DFT results

Within DFT-r2SCAN, a (01-12)-oriented rhombohedral Li4ZnGa2 surface (R-3m) is found to have a surface energy of 0.74 J/m2.

Within DFT-r2SCAN, a (120)-oriented tetragonal phosphorus oxynitride surface (P41) is found to have a surface energy of 1.45 J/m2.

Within r²SCAN+rVV10, a (11-20)-oriented rhombohedral Zr2Co2SnTe surface (R3m) (NSP calculation) is found to have a surface energy of 2.00 J/m2.

a (001)-oriented monoclinic Na7Au9S8 surface (C2) was studied in DFT-PBEsol, where its surface energy equals 0.22 J/m2.